Calculated properties

r2SCAN+rVV10 gives wurtzite Zn0.67Mg0.33O doped with Na on 4.17% of cation sites and charge-compensated by vacancies on 2.08% of the O sites (stress-free, one quasi-random Zn30Mg16Na2O47 cell, single domain) (remark: not checked against measurements) a C11 of 189 GPa, a C12 of 113 GPa, a C13 of 99 GPa, a C33 of 168 GPa and a C44 of 40 GPa.
r2SCAN+rVV10 predicts that cation-codoped polar orthorhombic HfO2 containing Sc (6.25% of cation sites) and Ta (6.25% of cation sites) (stress-free, one quasi-random Hf28Sc2Ta2O64 cell, single domain, axis 1 the long one and 3 along the polarization as counted from fluorite) (remark: not checked against measurements) has a C11 of 402 GPa, a C22 of 414 GPa, a C33 of 404 GPa, a C23 of 133 GPa, a C13 of 116 GPa and a C12 of 154 GPa.